DFT results

magnesium metastannate [Cmcm] | r2SCAN | mass density: 5.864 g/cc | mean NN distance: 2.062 Å | a: 2.997 Å | b: 9.774 Å | c: 7.386 Å | average distance from Sn to its 6 nearest neighbors: 2.075 Å